Ti9ZnGa2 (space group #123); r2SCAN; number of electrons in occupied 4p states per Ga atom 2.8; centre of gravity of the occupied Ga 4p states with respect to the Fermi energy -2.60 eV